Simulation summary

[r²SCAN+rVV10] Wulff shape of θ (C2/m) Al2O3, with water at a chemical potential of -1.0 eV from a free molecule's energy at 0 K, built from the faces (-201), (001), (010), (100) (remark: not checked against measurements): fractional surface area of the (100) facets = 18 %, fractional surface area of the (001) facets = 29 %, fractional surface area of the (-201) facets = 27 %, fractional surface area of the (010) facets = 26 %